DFT results

full-Heusler GaCrCo2, (110) face, slab: large
functional: RPBE
Ead of H using RPBE: -0.643 eV

In5Bi3 (I4/mcm)
functional: RPBE
remark: relaxed again to a c axis 10% longer than its try's
Ead of H using RPBE: 0.57 eV
DFT-RPBE OH adsorption energy: 0.31 eV
E_ads(H) − E_ads(OH) (RPBE): 0.25 eV

AlPtMn (#194), (0001) face
functional: RPBE
Ead of H using RPBE: -0.03 eV

TaTiC2 (#123), (110) face
functional: RPBE
Ead of H using RPBE: 0.22 eV
DFT-RPBE OH adsorption energy: -0.294 eV
E_ads(H) − E_ads(OH) (RPBE): 0.51 eV

Ag4Mg6La (#187)
functional: RPBE
Ead of H using RPBE: -0.54 eV
DFT-RPBE CO adsorption energy: -1.47 eV
E_ads(H) − E_ads(CO) (RPBE): 0.93 eV

211 MAX phase AlTa2C
functional: RPBE
Ead of H using RPBE: -1.07 eV
Ead of N using RPBE: -2.18 eV
RPBE adsorption energy difference E_ads(H) − E_ads(N): 1.118 eV

Ag2BaGeS4 (#121), (001) face
functional: RPBE
remark: relaxed again to a c axis 6% longer than its try's
Ead of H using RPBE: 0.79 eV

BeSnP2 (I-42d), (110) surface
functional: RPBE
Ead of H using RPBE: -0.55 eV